With r2SCAN+U+rVV10, we obtain for MnCdNaCl5 (space group C2/c) an average Bader volume per Na atom of 11.0 Å3, an average Bader volume per Cd atom of 16.0 Å3, an average Bader volume per Mn atom of 13.9 Å3 and an average Bader volume per Cl atom of 32.7 Å3.